Within r²SCAN+rVV10, the 180° domain boundary on (21-30) in wurtzite BN (at -4% biaxial strain transverse to the polar axis, IDB* domain wall, kink-to-kink distance 2½ cells, step carried by the kinks already present) is found to have a mean B bond length in the bulk-like region of a domain of 1.524 Å, a mean bond distance around B atoms at the domain wall of 1.516 Å and a mean boron bond length at the transition state of the moving domain wall of 1.512 Å.